formula, symmetry, system, method, remark, result
Ge4Se3S, P-1, "Ga on Ge's site, an ordered alloy, on the 2i site with 1 S + 2 Se neighbours at a mean 2.53 Å, with the pure elements as reservoirs", HSE, not checked against measurements, energy of defect formation with the Fermi level at the gap centre -0.21 eV; stable charge state q at midgap EF -1 e; defect formation energy of the +1 charge state for EF at the valence band edge -0.43 eV; defect formation energy of the 0 charge state for EF at the valence band edge 0.02 eV; defect formation energy of the -1 charge state for EF at the valence band edge 0.53 eV
(101)-oriented alpha-cristobalite SiO₂ with 4.9 Q3 Si-OH surface sites per nm², -, "band of the Mo-O stretch of O bonded to Mo and Si (mixed with the Si-O stretch of O bonded to Mo and Si; one mode per cell) at the reacting site after the step O-MoCl4* + AlMe3 → O-MoMeCl3* + AlMe2Cl (earlier: MoCl5 binds at O-H and loses Cl as HCl), 1.6 nm² cell", r²SCAN+rVV10, the product may have lower forms, average bond length for the stretching mode 1.797 angstrom; longitudinal interatomic force constant (Cartesian IFC) of the bond 28.6 eV/Å²; relative contribution of the named vibration to the band 51 %
ordered Mg₀.₅Zn₀.₅Se, No. 115, "nickel replacing magnesium, an ordered alloy", r²SCAN+rVV10 with HSE06 band edges, this method missed its lab check, upper limit of the stable charge-state range 1 e; lowest stable charge state q -1 e
lateral O diffusion within the coincidence-lattice interface of Ir(111) on Ti-terminated TiN(111), -, "matched at 16:13 surface cells, rotated by 13.9°, TiN strained by 0.8% and 0.8%", RPBE, "the same calculation in r2SCAN missed its lab check; an idealized interface; metastable, as the host can rebuild around the defect", segregation energy referenced to the solute's lowest-energy site in bulk Ir (negative values favor segregation) -2.91 eV
"aqueous reaction Si(NH₂)(OH)₂-N(SiH₃)₂ + F⁻ + NH₄⁺ (Si–N cleavage, silicon nitride cluster model)", -, "3 further explicit waters, etchant at 1 mol/L, its parts already together, associative path", ωB97M-V/C-PCM//B3LYP-D4, this method missed its lab check, "free energy of the pre-reaction complex with respect to the isolated reactants at 25 °C 24.6 kJ mol⁻¹; Gibbs energy of activation for TS1 measured from the separated reactants (Si-F formation and H transfer, 25 °C) 58.0 kJ mol⁻¹; ΔG(INT1, adduct) at 25 °C relative to separated reactants 3.8 kJ mol⁻¹; free energy of the Si–O bond-forming/H-transfer transition state TS2 at 25 °C relative to the reactants at infinite separation 35.9 kJ mol⁻¹; ΔG(separated reactants → adduct Int2) at 25 °C 12.1 kJ mol⁻¹; ΔG(TS3, H transfer) vs. separated reactants at 25 °C 36.7 kJ mol⁻¹"
the reaction SiH2I2* → SiHI2* + H* on Mo/Si-terminated tetragonal MoSi2(110), -, -, harmonic transition-state theory on optB88-vdW//rev-vdW-DF2, the same calculation in rev-vdW-DF2 missed its lab check on barriers; it probably has a faster way to split, "log10(k1/s⁻¹), forward step, T = 200 °C 7.8; log10(k1/s⁻¹), forward step, T = 300 °C 8.7; log10(k1/s⁻¹), forward step, T = 400 °C 9.3; log10 of the backward rate constant in site⁻¹ s⁻¹ at 300 °C and unit coverages 7.7; log10 of the reactive sticking coefficient at 300 °C 0.0"
CH₃CH(CH₂)OH on the (111) surface of platinum, -, -, rev-vdW-DF2, -, shortest C–Pt bond length between adsorbate and surface 2.08 angstrom; shortest O–Pt bond length between adsorbate and surface 2.27 angstrom; length of the C–C bond in the adsorbed state 1.52 angstrom; internal C-O bond length of the adsorbate 1.47 angstrom
the aqueous cleavage of the Si-O bond of Si(CH3)(OH)2-OSiH3 (a cluster model of a low-k organosilicate) by acid hydrolysis with H3O⁺, -, "no further explicit waters, etchant at 1 mol/L, associative path", LC-ωPBE-D3(BJ)/SMD//B3LYP-D4, this method missed its lab check; with so few waters the barrier may be far off, ΔG‡ at 25 °C (maximum rise in G from the reactants or any prior minimum) 76.1 kJ mol⁻¹; log10 of the pseudo-first-order Eyring rate constant per bond in s⁻¹ at 25 °C and 1 mol/L etchant -0.5
gaseous GeH3(NHMe), -, name: (methylamino)germane, binary-encounter-Bethe (BEB) theory on G0W0 levels//ωB97X-D3(BJ), not checked against measurements, total electron impact ionisation cross-section at 70 eV 10.4 Å²; total electron impact ionisation cross-section at 100 eV 9.92 Å²; total electron impact ionisation cross-section at 200 eV 7.65 Å²; total electron impact ionisation cross-section at 500 eV 4.38 Å²; total electron impact ionisation cross-section at 1000 eV 2.63 Å²
amorphous oxide of In and Zn in the atomic ratio 2:1, -, "O atom (bonded to 2 In and 2 Zn; 3.43 Å from the defect) at interstitial H (charge -1; as a hydroxyl; nearest metals Zn at 2.4 Å, In at 2.5 Å, Zn at 2.8 Å, Zn at 2.8 Å and Zn at 2.9 Å)", r²SCAN, "such values missed their lab check; a learned potential made the glass; it may ionize in a larger cell; metals trap two of the electrons, and in HSE06 such forms are almost never as stable as charge +1; includes a lasting rearrangement of the glass; the sign means little, as η is near 1", ¹⁷O quadrupole coupling constant (C_Q) 2.73 MHz; asymmetry parameter of the nuclear quadrupole interaction 0.97
zinc-blende ZnS, No. 216, "nitrogen replacing sulfur, net spin 1 μB at charge 0 and 0 μB at charge -1", HISS, this method missed its lab check, (0/−1) CTL above the VBM 0.67 eV; (0/−1) CTL below the CBM 3.25 eV
monoclinic HfO2, P21/c, "Ba on Hf's site next to a vacancy of O, in its lowest form at each charge", DD-r²SCAN, not checked against measurements, "Ω_rel at q = 0 7.9 Å³; slope of the defect formation energy versus biaxial strain in the (001) plane (tensile positive) for charge state 0 -211 meV/%; dE_f/dε (uniaxial stress ∥ [100], tensile ε > 0, q = 0) 1 meV/%"
Re substituted at the Ni position in non-crystalline Ni₆₀Nb₄₀, -, mean over sites, PBEsol on r²SCAN geometries, the same calculation in r2SCAN missed its lab check; a learned potential made the glass; only 2 sites gave a value; sites were chosen for an easy hop of the host's atom, "Ea(vacancy hop) − Ea(Ni self-hop), from barrier difference minus vacancy binding -0.14 eV"
amorphous In-Zn oxide (In:Zn = 1:5), -, "Zn atom (bonded to 4 O; 2.28 Å from the defect) at interstitial H (charge +1; as a hydroxyl; nearest metals Zn at 2.2 Å, Zn at 2.3 Å, Zn at 2.4 Å, Zn at 2.5 Å and Zn at 2.6 Å)", HSE06 on r²SCAN geometries, such values missed their lab check; a learned potential made the glass, nuclear quadrupole coupling constant C_Q of ⁶⁷Zn -16.5 MHz
periclase (MgO), -, "sodium replacing magnesium neighboring a hydrogen interstitial defect, charge -1, spin 1/2, about C3v symmetry, nucleus: Mg with 6 O at 1.98 to 2.12 Å, 3.53 Å from the atom with the most spin, mean of 3 alike", HSE, this charge is never the stable one; the isotropic part lacks core polarization, isotropic hyperfine constant a(²⁵Mg) -0.93 MHz; b(²⁵Mg) = (A∥ − a)/2 -0.18 MHz
interstitial C at the Σ5 (310)[001] symmetric tilt grain boundary in θ-CuAl2, -, 1.1 solute atoms per nm², LAK + Landauer transport, the same calculation in r2SCAN missed its lab check on pure metals' clean boundaries; may include another fault beside the boundary; may not be converged, ΔγGB (specific resistance change from the clean GB) 0.218 fΩ m²; RA 0.742 fΩ m²; average electron reflection coefficient 40.3 %; Landauer conductance per unit area 0.5431 ×10¹⁵ S/m²
amorphous oxide of In and Zn in the atomic ratio 1:1, -, "O atom (bonded to 2 In and 2 Zn; 2.93 Å from the defect) at interstitial H (charge -1; as a hydroxyl; nearest metals Zn at 2.5 Å, Zn at 2.7 Å, In at 2.8 Å, In at 2.8 Å and In at 3.0 Å)", r²SCAN, "such values missed their lab check; a learned potential made the glass; it may ionize in a larger cell; metals trap two of the electrons, and in HSE06 such forms are almost never as stable as charge +1", ¹⁷O quadrupole coupling constant (C_Q) -3.21 MHz; asymmetry parameter of the nuclear quadrupole interaction 0.27
"In-Ga-Zn oxide (amorphous, 10:1:1 metal atomic ratio)", -, "O atom (neighbours Ga at 1.83 Å (which has 4 O), In at 2.10 Å (5 O), In at 2.19 Å (6 O)), defect-free, quenched sample 7, 1 eV broadening, energy scale calibrated to ZnO's measured peak", LAK with a full core hole on r²SCAN geometries, not checked against measurements; a learned potential made the glass, O K-edge absorption cross section at the 1st of 2 peaks 1.18 Mb; X-ray absorption cross-section σ at the 2nd of 2 O K-edge peaks 0.76 Mb
"initially bare Mo(211), after adsorbing 4.1 S per nm²", -, 0.97 nm² cell, r²SCAN+rVV10, r2SCAN+rVV10's magnetism here may be an artefact, broken back-bond count per simulation cell 0
an Al vacancy near the interface of pseudomorphic Al0.5Ga0.5N on GaN(0001), -, "1.6 Å into the Al0.5Ga0.5N from interface 1, the Ga face, (0001), of GaN against Al0.5Ga0.5N, at a site bonded to 4 N", TASK, one site in one model; a metastable level in HSE06; the defect moves or rebonds away from this site; the same calculation in HSE06 missed its lab check, thermodynamic charge transition level ε(+3/+2) referenced to the GaN valence band maximum 0.50 eV
wurtzite AlN, -, "yttrium replacing aluminum neighboring a nitrogen vacancy, charge 0, spin 1/2, about Cs symmetry, nucleus: Y with 4 N at 2.16 to 2.85 Å, part of the defect and with the most spin", DD-PBE0 on HSE06 geometries, -, spin-up minus spin-down electron count in the atom's Voronoi cell 0.245 electrons
gaseous VCl4, -, name: vanadium tetrachloride, binary-encounter-Bethe (BEB) theory on Hartree-Fock orbitals with an ωB97M-V threshold, not checked against measurements; its ionization threshold is unsure, total electron impact ionisation cross-section at 10 eV 0.0160 Å²; total electron impact ionisation cross-section at 12 eV 0.138 Å²; total electron impact ionisation cross-section at 15 eV 1.04 Å²; total electron impact ionisation cross-section at 20 eV 4.64 Å²; total electron impact ionisation cross-section at 30 eV 9.42 Å²
sandwich of non-crystalline SiO₂ between molybdenum (110) slabs enriched in oxygen by 1.8 atoms per nm², -, added Mg atom (bonded to 3 O at 1.84 to 1.99 Å; 3.2 Å into the amorphous SiO2 from the electrode's outer plane) at Mg on Si's site (3.2 Å into the amorphous SiO2 from the electrode's outer plane) in a stack, PBEsol ΔSCF on r²SCAN geometries, "atoms' shifts narrowly missed their lab check; one small model of the interface; the stack has a lower, rebuilt form; includes a wider rearrangement of the stack; the oxide's binding energies are probably too high", Fermi-level-referenced Mg 2p binding energy (calibrated with one measured line) 50.53 eV
bare Rh(111) surface, -, "ordered monolayer of the carboxylic acid C13H10O2 (R-COOH → RCOO* + ½ H2, R = biphenyl-4-yl), 3.22 molecules per nm², 1 per cell", r²SCAN+rVV10 on rev-vdW-DF2 geometries, not checked against measurements, "per-molecule reaction energy ΔEr (from the uncoated surface and gaseous reactant, ΔEr < 0 favorable) -1.58 eV; work function of the bare surface 5.25 eV"
H transfer from adsorbed CH₂CHCH₂ to the Ni/Si-terminated NiSi(010) surface (unit cell with b < a < c) to give CH₂CHCH* and H*, -, -, harmonic transition-state theory on rev-vdW-DF2, this method missed its lab check on barriers, "log10(k1/s⁻¹), forward step, T = 200 °C 6.5; log10(k1/s⁻¹), forward step, T = 300 °C 7.6; log10(k1/s⁻¹), forward step, T = 400 °C 8.4; log10 of the backward rate constant in site⁻¹ s⁻¹ at 300 °C and unit coverages 7.8"
reaction TiCpCl3* → Ti(cyclo[CCHCHCHCH])Cl3* + H* on Al-terminated Al3Ti(110) precovered with 17.1 H per nm², -, 1.4 nm² cell, optB88-vdW//rev-vdW-DF2, "the same calculation in rev-vdW-DF2 missed its lab check on clean surfaces' barriers; the layer rearranges into a higher form than its reference, and a lower one may exist; the surface itself rearranges; the search may have missed a lower arrangement of the layer", Ea from the adsorbed reactant 1.23 eV
alpha-GaN, -, "boron replacing gallium neighboring a beryllium interstitial defect, charge +1, spin 1/2, about Cs symmetry, nucleus: N with 1 B at 1.64 Å, 1 Be at 1.80 Å and 3 Ga at 2.04 to 2.11 Å, 1.64 Å from the atom with the most spin, mean of 2 alike", HSE, this charge is never the stable one, principal component of A(¹⁴N) with the smallest absolute value 13.3 MHz; principal component of A(¹⁴N) with the second-largest magnitude 13.6 MHz; A(¹⁴N) principal value (largest in magnitude) 22.2 MHz; core-polarization contribution to the ¹⁴N isotropic hyperfine coupling constant -1.92 MHz
"antipolar HfO₂ (orthorhombic, Pbca, No. 61) with cation-site occupancies of 12.5% Al and 6.25% Si and a compensating O-site vacancy fraction of 3.12%", -, "stress-free, one quasi-random Hf26Al4Si2O62 cell", LDA, not checked against measurements, smallest pseudocubic lattice constant 4.898 angstrom; second-longest pseudocubic lattice parameter 4.968 angstrom; longest cell edge in the pseudocubic setting 5.102 angstrom
aqueous cleavage of the Si-O bond of SiH2(SiH3)-OH (a cluster model of silicon) by OH⁻, -, "3 further explicit waters, etchant at 1 mol/L, associative path", PBE0-D3(BJ)/SMD//B3LYP-D4, this method missed its lab check, ΔG‡ at 25 °C (maximum rise in G from the reactants or any prior minimum) 53.3 kJ mol⁻¹; log10 of the pseudo-first-order Eyring rate constant per bond in s⁻¹ at 25 °C and 1 mol/L etchant 3.5
m-ZrO₂, -, "iridium replacing zirconium, charge -2, spin 1/2, about C1 symmetry, nucleus: Zr with 7 O at 2.05 to 2.34 Å, 3.63 Å from the atom with the most spin", HSE, this charge is never the stable one, spin-up minus spin-down electron count in the atom's Voronoi cell 0.007 electrons; s-orbital spin population in the atom's PAW sphere 0.002 electrons; p-orbital spin population in the atom's PAW sphere 0.001 electrons; d contribution to the site's PAW-sphere spin magnetisation 0.006 electrons
amorphous InGaZnO₄ surface model (OH coverage = 6.9 nm⁻²), -, "band of the rock of CH3 bonded to Si (the higher in wavenumber of 2 such; 2 modes per cell) at the reacting site after the step O-H* + O-SiMe2(NMe2)* → (O)2SiMe2* + HNMe2 (earlier: SiMe2(NMe2)2 binds at O-H and loses NMe2 as HNMe2), 1.2 nm² cell", r²SCAN+rVV10, "such values missed their lab check in r2SCAN+rVV10; one small patch, and a learned potential made the glass; the product may have lower forms", harmonic vibrational frequency (intensity-weighted average) 837 cm^-1; harmonic vibrational frequency upon H-to-D isotopic substitution 717 cm^-1
α-MoO₃, -, boron replacing molybdenum, r²SCAN+rVV10, the spin is unsure, B local moment for q = +1 (PAW sphere) 0.00 μ_B; B local moment for q = 0 (PAW sphere) -0.01 μ_B